Formula & Symmetry & Functional & Calculated lowest direct band-gap energy E$_{dir}$ [eV] \\
\hline
GaPS2TeSe & P1 & hybrid DFT (HSE06) & 2.557 \\
InGaSe$_2$ (indium gallium selenide) & No. 156 & r2SCAN+D4 & 0.923 \\
RbAgH$_2$Br$_4$ & No. 23 & MN12-SX & 3.842 \\
LiYTe$_2$ (lithium yttrium telluride) & No. 164 & sX-LDA & 2.135 \\